Simulation summary

| Compound | Space group | Method | Bulk elastic modulus [GPa] |
|---|---|---|---|
| monoclinic LaTaO4 | P21/c | r2SCAN meta-GGA | 140 |
| In2Ga3AlAs6 (indium gallium aluminum arsenide) | #31 | r2SCAN+rVV10 | 69 |
| Sc2Ti2Cu2C3 (scandium titanium copper carbide) | #164 | r2SCAN meta-GGA | 140 |
| Sc4PbBi3 | Pm-3m | r2SCAN+rVV10 | 65 |